DFT results

At the r2SCAN level, MgMn2O4 [I41/amd] shows an E_form of -2.4 eV per atom.

At the r2SCAN+U level, FeGaV2O8 [C2/m] shows an E_form of -2.2 eV per atom.

According to r2SCAN, GeTe [P213] has an E_form of 0.0 eV per atom. In experiments on GeTe (R3m), the formation enthalpy is -7.8 kcal/mol (298 K).

According to r2SCAN, Zr2PbC MAX phase has an E_form of -0.8 eV per atom.